crystal	symmetry	system	theory	remark	result
hcp cobalt metal	P63/mmc	Hf_Co	RPBE	this method missed its lab check	trace of the relaxation volume tensor 9.4 Å³; formation energy sensitivity to equibiaxial tensile strain in the (001) plane, ∂E_form/∂ε -148 meV/%; slope of defect formation energy vs. axial tensile strain, uniaxial stress in the [100] direction -42 meV/%
OSG network (SiCOH) of composition Si30C10O55H30 with a third as many CH3 groups as silicon atoms	-	one Cl2 molecule, single-cell bottleneck in a ring containing 9 silicon and 9 oxygen atoms, center-to-nearest-atom distance 2.11 Å in the pristine glass, closest approach 2.58 Å between Cl and O, evaluated at the transition state	r2SCAN+rVV10	the glass is a bond-switching model; a lower path may be missing	harmonic vibrational frequency of the guest's highest mode with the glass atoms frozen 550 cm⁻¹; harmonic wavenumber ν̃ of the 2nd highest guest mode in a rigid glass matrix 210 cm⁻¹; guest harm. vib. freq. (3rd highest, glass fixed) 180 cm⁻¹; 4th largest harmonic wavenumber of the guest species with the host immobilized 120 cm⁻¹; 5th largest harmonic wavenumber of the guest species with the host immobilized 100 cm⁻¹
the gas-phase abstraction HfCl4 + SiCl3 → HfCl3 + SiCl4	-	-	transition-state theory with Eckart tunneling on CCSD(T)//ωB97X-D3(BJ)	not checked against measurements; strong spin-orbit coupling is left out; its basis overbinds saddles with such heavy atoms, so the barrier is probably too low	decadic logarithm of the reaction rate constant in cm³ per molecule per second at 100 °C in the high-pressure limit -20.2; decadic logarithm of the reaction rate constant in cm³ per molecule per second at 200 °C in the high-pressure limit -19.1; decadic logarithm of the reaction rate constant in cm³ per molecule per second at 300 °C in the high-pressure limit -18.3; decadic logarithm of the reaction rate constant in cm³ per molecule per second at 400 °C in the high-pressure limit -17.8
the reaction Al(C2H5)I2* → AlI2* + C2H5* on Al-terminated Al3Ti(110)	-	-	harmonic transition-state theory on RPBE//rev-vdW-DF2	-	log10 of the forward rate constant in s⁻¹ at 200 °C 8.3; log10 of the forward rate constant in s⁻¹ at 300 °C 9.0; log10 of the forward rate constant in s⁻¹ at 400 °C 9.5; lg(k_rev/s⁻¹) at 300 °C, site-normalised, unit coverages 9.1; common logarithm of the reaction probability per molecule striking the surface from the gas at 300 °C -1.1
trimethylsilylated amorphous SiO2 (2.1 OSiMe3 nm⁻², 2.1 OH nm⁻²)	-	band of the antisymmetric Si-O stretch of O bonded to two Si (the 2nd highest in wavenumber of 3 such; one mode per cell), in-plane cell area of 1.5 nm²	GGA-PBEsol	such values missed their lab check in r2SCAN+rVV10; one small patch, and a learned potential made the glass	harmonic normal-mode frequency 1052 cm⁻¹
zinc-blende GaAs	F-43m	B on Ga's site, neutral, 1e20 defects/cm³	HSE06 (partly with r2SCAN force constants) + T-matrix and Boltzmann transport	the same calculation in r2SCAN missed its lab check	avg. phonon-defect scattering rate (ΔM only, f = 0.5 THz) 0.0072 ns⁻¹; avg. phonon-defect scattering rate (ΔM only, f = 1 THz) 0.13 ns⁻¹; avg. phonon-defect scattering rate (ΔM only, f = 1.5 THz) 0.76 ns⁻¹; avg. phonon-defect scattering rate (ΔM only, f = 2 THz) 4.1 ns⁻¹; avg. phonon-defect scattering rate (ΔM only, f = 3 THz) 36 ns⁻¹; avg. phonon-defect scattering rate (ΔM only, f = 4 THz) 14 ns⁻¹
freestanding (011)-oriented HfO2 thin film 12 cation layers thick, cut from the ferroelectric orthorhombic Pca2_1 phase	-	polar c axis, F⁻ adsorption on the positive face and F-for-O substitution on the negative face, 1 of each per 37 Å² surface cell	r2SCAN on r2SCAN+rVV10 geometries	not checked against measurements	surface energy (mean of both faces, relative to the crystal and free HF and H2O at 0 K) 1.02 J m-2; formation energy relative to bulk monoclinic P21/c and gas-phase HF and H2O at 0 K 258.5 meV per cation; energy of the parent bulk crystal relative to the bulk monoclinic (P21/c) phase 61.7 meV per cation; reaction energy per pair of surface charges added to the bare film, consuming HF and releasing H2O (negative = favorable) -5.134 eV; vacuum level of the positively polarized surface relative to the negatively polarized surface 2.27 eV
α-Al2O3	R-3c	Os on Al's site, net spin 2 μB at charge +1 and 1 μB at charge 0	HSE	such values missed their lab check	reorganisation energy λ for q = +1, starting at the q = 0 equilibrium geometry 1.03 eV; Huang–Rhys factor for lattice relaxation after the charge-state change 0 → +1, evaluated in charge state +1 12; 1D effective phonon energy ħΩ, charge +1, +1/0 CCD 78 meV; reorganisation energy λ for q = 0, starting at the q = +1 equilibrium geometry 1.05 eV; Huang–Rhys factor for lattice relaxation after the charge-state change +1 → 0, evaluated in charge state 0 12; 1D effective phonon energy ħΩ, charge 0, +1/0 CCD 77 meV
CuScSi	Pnma	relaxed using the r2SCAN functional, b the shortest axis and c the longest	HSE	-	ballistic conductance per unit area across the (111) plane 0.172 ×10¹⁵ S/m²
gas-phase reaction Si(CH3)3(NHSi(CH3)3) + B(OH)(OSiH3)2 → Si(CH3)3(OB(OSiH3)2) + Si(CH3)3(NH2)	-	second reactant: a molecular model of boron's hydroxyl; surface modeled: silica	PW6B95-D3(BJ)//ωB97X-D3(BJ)	not checked against measurements	298 K reaction enthalpy -44.3 kJ/mol
amorphous In-Ga-Zn oxide (In:Ga:Zn = 3:2:1)	-	O atom (bonded to 3 In at 2.03 to 2.12 Å), defect-free, quenched sample 1	r2SCAN with semicore states	such values missed their lab check; a learned potential made the glass; the sign means little, as η is near 1	¹⁷O C_Q 4.94 MHz
vitreous Si4O5N2	-	one CO2 molecule, transition state at the bottleneck of one cell, in a ring of 6 Si, 3 N and 3 O atoms, centered 1.77 Å from the nearest atom of the unperturbed glass, shortest contact C–O 2.40 Å	r2SCAN+rVV10	a learned potential made the glass; for the intact gas, which may also react with the glass	harmonic vibrational frequency of the guest's highest mode with the glass atoms frozen 2400 cm⁻¹; harmonic wavenumber ν̃ of the 2nd highest guest mode in a rigid glass matrix 1340 cm⁻¹; guest harm. vib. freq. (3rd highest, glass fixed) 600 cm⁻¹; 4th largest harmonic wavenumber of the guest species with the host immobilized 570 cm⁻¹; 5th largest harmonic wavenumber of the guest species with the host immobilized 300 cm⁻¹; 6th largest harmonic wavenumber of the guest species with the host immobilized 270 cm⁻¹